{"formula": "MgCuSn2Sb4", "sg": "I-4", "xc": "AM05", "N(E) within ~0.4 eV of EF [states/eV per atom]": 0.353}
{"formula": "PuB2C", "sg": "R-3m", "case": "+4.5% biaxial strain in the (10-10) plane", "xc": "r2SCAN meta-GGA", "N(E) within ~0.4 eV of EF [states/eV per atom]": 0.659, "spin polarisation near the Fermi level [%]": 66.24, "maximum site-projected spin moment [Bohr magnetons]": 4.482}
{"formula": "PbNb6S16", "sg": "Amm2", "case": "at p = 4 GPa", "xc": "r²SCAN+SOC", "N(E) within ~0.4 eV of EF [states/eV per atom]": 0.247}
{"formula": "FeCo10Ni", "sg": "Pmm2", "xc": "DFT-LDA", "N(E) within ~0.4 eV of EF [states/eV per atom]": 1.270, "spin polarisation near the Fermi level [%]": -21.59, "maximum site-projected spin moment [Bohr magnetons]": 2.136}
{"formula": "AlTa2W8", "sg": "C2/m", "xc": "DFT (PBEsol)", "N(E) within ~0.4 eV of EF [states/eV per atom]": 0.596, "G_VRH [GPa]": 111.5, "E_Hill [GPa]": 294.5, "Poisson's ratio (Hill)": 0.320, "longitudinal sound speed in the polycrystalline material [km s⁻¹]": 4.888, "polycrystalline transverse sound velocity [km s⁻¹]": 2.515}
{"formula": "Pt2Al", "sg": "Pmma", "xc": "DFT (PBEsol)", "N(E) within ~0.4 eV of EF [states/eV per atom]": 0.245}
{"formula": "SrCo2GeP", "sg": "Fmm2", "case": "I4mm ordering", "xc": "N12", "N(E) within ~0.4 eV of EF [states/eV per atom]": 0.658}
{"formula": "Lu5TiZn6", "sg": "Immm", "xc": "DFT (PBEsol)", "N(E) within ~0.4 eV of EF [states/eV per atom]": 0.795, "spin polarisation near the Fermi level [%]": 0.54, "G_VRH [GPa]": 40.75, "E_Hill [GPa]": 104.5, "maximum site-projected spin moment [Bohr magnetons]": 0.445, "Poisson's ratio (Hill)": 0.282}